a single Cu adatom on W(110) with Bi in a quarter of its top layer by GGA-PBEsol (remark: the same calculation in r2SCAN+rVV10 missed its lab check on metal adatoms; the adatom is metastable, as it's lower once it enters or rearranges the surface; the added element's arrangement is assumed) -> adatom adsorption energy, E_ads = E(slab+atom) − E(slab) − E(atom) -3.476 eV
one Cu adatom on 0.25 ML C/Co(0001) by r2SCAN+rVV10 (remark: this method missed its lab check on metal adatoms; the added element's arrangement is assumed) -> adatom adsorption energy, E_ads = E(slab+atom) − E(slab) − E(atom) -4.140 eV
isolated Mn adatom on Cl-terminated Si(100)-(2×1) (one Cl per dimer atom) by HSE06+D3(BJ)//r2SCAN+rVV10 (remark: the same calculation in r2SCAN+rVV10 missed its lab check on metal adatoms; the adatom is metastable, as it's lower once it enters or rearranges the surface; may depend on the cell and k-mesh) -> adatom adsorption energy, E_ads = E(slab+atom) − E(slab) − E(atom) -1.456 eV
Rh/Rh(1 ML)/Ru(0001) with the overlayer pseudomorphic, single adatom by RPBE (remark: the same calculation in r2SCAN+rVV10 missed its lab check on metal adatoms; the added element's arrangement is assumed) -> adatom adsorption energy, E_ads = E(slab+atom) − E(slab) − E(atom) -3.651 eV
lone Ir ad-atom directly on InP(110), with no layer in between by rev-vdW-DF2 (remark: the same calculation in r2SCAN+rVV10 missed its lab check on metal adatoms; the adatom is metastable, as it's lower once it enters or rearranges the surface; it lies within the top layers, so is no ordinary adatom) -> adatom adsorption energy, E_ads = E(slab+atom) − E(slab) − E(atom) -5.483 eV
a single W adatom on Mo(110) with Co in a quarter of its top layer by RPBE (remark: the same calculation in r2SCAN+rVV10 missed its lab check on metal adatoms; the added element's arrangement is assumed) -> adatom adsorption energy, E_ads = E(slab+atom) − E(slab) − E(atom) -6.283 eV
Au monomer on Ta(110) by r2SCAN+rVV10 (remark: this method missed its lab check on metal adatoms) -> adatom adsorption energy, E_ads = E(slab+atom) − E(slab) − E(atom) -4.784 eV
lone Al adatom on Ti-terminated TiN(111) with nothing else adsorbed by RPBE (remark: the same calculation in r2SCAN+rVV10 missed its lab check on metal adatoms; the program warned about an electronic state; the slab's magnetism may be an artefact) -> adatom adsorption energy, E_ads = E(slab+atom) − E(slab) − E(atom) -3.227 eV
Pt monomer on Cu(100) by RPBE (remark: the same calculation in r2SCAN+rVV10 missed its lab check on metal adatoms) -> adatom adsorption energy, E_ads = E(slab+atom) − E(slab) − E(atom) -4.388 eV
lone Ir adatom on Ir(111) capped with one pseudomorphic Pt monolayer by r2SCAN+rVV10 (remark: this method missed its lab check on metal adatoms; functionals disagree on its spin; the added element's arrangement is assumed) -> adatom adsorption energy, E_ads = E(slab+atom) − E(slab) − E(atom) -4.318 eV
single adsorbed iridium atom on (0001)-oriented titanium strained 1.5% in biaxial tension by GGA-PBEsol (remark: the same calculation in r2SCAN+rVV10 missed its lab check on metal adatoms) -> adatom adsorption energy, E_ads = E(slab+atom) − E(slab) − E(atom) -9.239 eV
lone Ir ad-atom directly on TiC(100), with no layer in between by rev-vdW-DF2 (remark: the same calculation in r2SCAN+rVV10 missed its lab check on metal adatoms) -> adatom adsorption energy, E_ads = E(slab+atom) − E(slab) − E(atom) -5.410 eV